{"formula": "bare NiAl(110) surface", "case": "surface Ni atom (bonded to H, 6 Al and 4 Ni, and to Si of the adsorbate; level with the adsorbate-free surface's top heavy atom; one of 2 alike) beside intact adsorbed SiH3(NiPr2), adsorbate coverage of 1.08 per nm²", "xc": "r²SCAN+rVV10", "remark": "partly dissociated, with a bond stretched by over 18%", "bond length Ni-H [Å]": 1.55, "shortest bond length Ni-Al [Å]": 2.51, "longest bond length Ni-Al [Å]": 2.56, "shortest bond length Ni-Ni [Å]": 2.80, "longest bond length Ni-Ni [Å]": 2.95, "bond length Ni-Si (to the adsorbate) [Å]": 2.32}